Computed values

Sn₂Ge₂SSe₇ [P3m1], neutral tin self-interstitial (Snᵢ), supercell size: 36 atoms, reference: pure elements
functional: MACE-MPA-0+D3(BJ) (machine-learned potential)
formation energy: 0.07 eV

NbVMo₈Si₆ [C2], neutral silicon-site vacancy (v(Si)) (next to 8 Mo, 1 Nb and 1 V), 32-atom supercell
functional: HSE06
density of states within about 0.4 eV of the Fermi level: 0.490 states/eV per atom

V₆RhGa [Pm-3], neutral vanadium-site vacancy (v(V)), supercell size: 32 atoms, reference: pure elements
functional: PET-OMat-S (machine-learned potential)
formation energy: 2.61 eV

paramontroseite vanadium dioxide, bismuth replacing vanadium (Bi(V)), substituted fraction x = 1/8
functional: TM
density of states within about 0.4 eV of the Fermi level: 0.387 states/eV per atom
spin polarisation near the Fermi level: 89.86 %
net spin moment of the cell: 6 μB
largest spin moment on one atom: 1.140 μB

AgAlSnSe₄ [Imma], bromine replacing selenium (Br(Se)) (next to 1 Ag, 2 Al and 1 Sn), substituted fraction x = 1/16
functional: HSE06
theoretical widest gap near the Fermi level: 0.433 eV
theoretical gap between filled and empty levels: 0.000 eV
expt.: undoped AgAlSnSe4 (tetragonal): band gap 1.85 eV

SrMgCu2Zn2 [P-3m1], (11-20) surface, 4.3 Å film
functional: HSE06
theoretical band gap: 0.00 eV

Au2Bi2O2SeS [Imma]
functional: r2SCAN
formation energy: -0.69 eV per atom

La4SnAsS2 [P2/m], P substituting for As, 1 in 4
functional: LDA
density of states within about 0.4 eV of the Fermi level: 0.334 states/eV per atom

YGa5Al [P4/mmm]
functional: MS-PBEl
density of states within about 0.4 eV of the Fermi level: 0.375 states/eV per atom

CsNa₂Bi [R-3m], neutral sodium-site vacancy (V(Na)), supercell size: 32 atoms, reference: pure elements
functional: r²SCAN+D4
formation energy: 1.20 eV

CaOBr, sheet
functional: HSE06
lattice constant a: 4.443 Å
lattice constant b: 6.369 Å
height between the outermost atoms: 6.082 Å

La6CO5 [C2/m]
functional: PBEsol
formation energy: -2.50 eV per atom

CsMgH₃ [R-3m], sodium replacing magnesium (Na(Mg)) (site 1 of 2), Na doping level: 8.33%
functional: DD-r²SCANH
remark: doubtful
net spin moment of the cell: 1 μB

LaLu₂AlO₆ [Pmn2₁]
functional: SevenNet-0 (machine-learned potential)
shear modulus (Hill average): 48.10 GPa
Young's modulus (Hill average): 128.5 GPa
Poisson's ratio (Hill average): 0.336
longitudinal speed of sound in a polycrystal: 5.035 km/s
transverse speed of sound in a polycrystal: 2.502 km/s
elastic Debye temperature: 353.5 K

TiNb₃CN₃ [R3m]
functional: PET-MAD-S 1.6 (machine-learned potential)
formation energy: -1.26 eV per atom

AlGa₅Si₆P₆ [Cm]
functional: PET-OMat-S (machine-learned potential)
bulk modulus: 81 GPa